gaseous PCl(OiPr), name: chloro(isopropoxo)phosphorus | ωB97M-V//ωB97X-D3(BJ) (remark: not checked against measurements) | adiabatic IE 7.12 eV
gaseous Hf(OMe)3(NCMe), name: (acetonitrile)trimethoxohafnium | ωB97M-V//ωB97X-D3(BJ) (remark: not checked against measurements) | adiabatic IE 4.54 eV
gaseous NbO2F, name: fluorodioxoniobium | B2GP-PLYP-D3(BJ)//ωB97X-D3(BJ) (remark: not checked against measurements) | adiabatic IE 10.93 eV | vertical EA 2.01 eV | adiabatic electron affinity 2.21 eV | negative-ion vertical detachment energy 2.24 eV
gaseous B(SiH3)Cl, name: chloro(silyl)boron | ωB97M-V//ωB97X-D3(BJ) (remark: not checked against measurements) | adiabatic IE 6.74 eV